Simulation summary

Task: estimate the ωB97M-V//ωB97X-D3(BJ) result for gaseous NiCl (name: nickel monochloride) (remark: a ground state's spin is unsure).
Answer: proportion of Ni 4s character in the extra electron's orbital in the optimised anion structure 70 %, proportion of Cl 3p character in the extra electron's orbital in the optimised anion structure 10 %, portion of the geometry-optimised anion's extra-electron orbital falling outside the shells occupied in the free atoms 16 % and root-mean-square orbital radius r_rms of the excess electron (relaxed anion) 2.1 Å

Q: What does ωB97M-V//ωB97X-D3(BJ) give for gaseous Ni(OH) (name: hydroxonickel) (remark: a ground state's spin is unsure)?
A: The proportion of Ni 4s character in the extra electron's orbital in the optimised anion structure is 66 %, the proportion of O 2p character in the extra electron's orbital in the optimised anion structure is 8 %, the portion of the geometry-optimised anion's extra-electron orbital falling outside the shells occupied in the free atoms is 21 % and the root-mean-square orbital radius r_rms of the excess electron (relaxed anion) is 2.2 Å.